First-principles data

Calculations on C6H8N2O3 [P-1] with r2SCAN+rVV10 yield a heat of formation of -0.4 eV/atom.

Calculations on Fr2CuNbS4 [Fddd] with r2SCAN+rVV10 yield a heat of formation of -1.3 eV/atom.

With r2SCAN+rVV10, we obtain for C13H12Br2N4OZn [P-1] a heat of formation of -0.2 eV/atom.

Calculations on TiNbCP [P-6m2] with r2SCAN yield a heat of formation of -1.1 eV/atom.

With r2SCAN+rVV10, we obtain for Mg2SiTe4 [Pnma] a heat of formation of -0.6 eV/atom.

Calculations on Cs2LiGaBi2 [Ibam] with r2SCAN+rVV10 yield a heat of formation of -0.5 eV/atom.

With r2SCAN, we obtain for Li2SrP2O7 [R32] a heat of formation of -2.7 eV/atom.

Calculations on TaMoSi [P-62m] with r2SCAN yield a heat of formation of -0.6 eV/atom.

Calculations on Sc3Cr2Mn7 [C2] with r2SCAN yield a heat of formation of 0.0 eV/atom.

With r2SCAN, we obtain for LaNi9Si3 [C2/m] a heat of formation of -0.4 eV/atom.

With r2SCAN+U+rVV10, we obtain for LiTlMnBr6 [P312] a heat of formation of -1.0 eV/atom.

With r2SCAN, we obtain for Sr2Rh3ZnGa4 [P-4m2] a heat of formation of -0.6 eV/atom.

Calculations on Na2RaCoV2O8 [P-3] with r2SCAN+U yield a heat of formation of -2.4 eV/atom.

With r2SCAN, we obtain for LaScAu [P4/nmm] a heat of formation of -0.7 eV/atom.

With r2SCAN+rVV10, we obtain for Ba2SeS6 [P-1] a heat of formation of -1.1 eV/atom.

Calculations on Ti5AlGe3 [P6_3/mcm] with r2SCAN yield a heat of formation of -0.6 eV/atom.

With r2SCAN, we obtain for Ti5Nb5Sn6 [Amm2] a heat of formation of -0.3 eV/atom.

Calculations on MnNbCl6 [C2/c] with r2SCAN+U+rVV10 yield a heat of formation of -1.5 eV/atom.

With r2SCAN, we obtain for Y2Zn6Al [C2/m] a heat of formation of -0.4 eV/atom.

Calculations on BaSrZnTe3 [Pnma] with r2SCAN+rVV10 yield a heat of formation of -1.5 eV/atom.

With r2SCAN+rVV10, we obtain for Ca4BiAsN [I4mm] a heat of formation of -1.2 eV/atom.

Calculations on K3Ce2AcS6 [C2/m] with r2SCAN+rVV10 yield a heat of formation of -2.2 eV/atom.

Calculations on Cs3RbNp2Se6 [C2/m] with r2SCAN+rVV10 yield a heat of formation of -1.6 eV/atom.

Calculations on La5Zn2 [Ibam] with r2SCAN yield a heat of formation of -0.2 eV/atom.